diamond cubic Si (space group Fd-3m, No. 227), B<sub>Si</sub>–Mn<sub>i</sub> pair, charge +1, spin 5/2, about C3v symmetry, nucleus: Si with 1 B at 2.09 Å and 3 Si at 2.39 Å, 4.3 Å from the atom with the most spin by hybrid DFT (HSE06) (remark: the isotropic part lacks core polarization) → smallest-magnitude principal value of the ²⁹Si hyperfine tensor -5.77 MHz, ²⁹Si hyperfine parameter A<sub>2</sub> (principal values ordered by magnitude) -5.77 MHz, ²⁹Si HF tensor principal value A<sub>ii</sub> (largest in magnitude) -7.31 MHz